DFT results

formula	symmetry	functional	result
hexagonal CCuN	P6₃mc	r²SCAN	theoretical Eg^dir 1.45 eV
triclinic F₇PdV	P1̄	r²SCAN+U	heat of formation -2.28 eV atom⁻¹